Calculated properties

- NbCo$_{3}$B$_{2}$ in P6/mmm: DFT-LDA volume per atom 9.4 Å³ per atom
- Cd$_{3}$Mg$_{3}$S$_{2}$Te$_{4}$ in P3m1: r2SCAN meta-GGA (remark: without LO-TO splitting) ω$_{max}$(Γ) 374 1/cm
- Mg$_{2}$La$_{2}$Sb$_{2}$As in I4/mmm: DFT-LDA formation enthalpy -0.80 eV per atom
- Ba2Pd4AuBi3 in P-4m2, on the lattice of Ba2Pd4AuSb3: r2SCAN meta-GGA electronic density of states near the Fermi level (within about 0.2 eV) 0.446 states/eV per atom
- WRuNi$_{2}$Ge$_{2}$ in P4mm: PET-OMat-S (machine-learned potential) Hill shear modulus 38.63 GPa, Young's modulus (Voigt–Reuss–Hill average) 109.0 GPa, elastic stiffness c11 215.0 GPa, elastic stiffness c12 205.2 GPa, elastic stiffness c13 171.8 GPa, elastic stiffness c33 310.6 GPa
- SiHCl3 in P63, at 2 GPa: HSE06+D3 calculated energy gap 7.47 eV
- C6H4BrNO3 in P21/c: HSE06+D3 min. C–1NN distance 1.076 Å, maximum first-shell bond length around carbon 1.408 Å
- RuPt$_{4}$NiSi$_{4}$ in Amm2, ε_[100] = -0.5%, uniaxial: PET-OMat-S (machine-learned potential) volume per atom 14.5 Å³ per atom